ωB97M-V/SMD//B3LYP-D4 with no outer waters run on aqueous-phase [Zn(C2H7NO)(H2O)4]2+, octahedral, singlet, ligand bound by 1 alcohol OH and 1 amine N, protonated at coordinated alcohol O; ligand, in any protonation state: ethanolamine finished: Wiberg bond index (WBI) for Zn–N(amine) = 0.17, Wiberg bond order from Zn to the ligand's alcohol OH = 0.09, WBI_min(Zn–OH2) = 0.10, maximum Zn–OH₂ Wiberg bond index = 0.12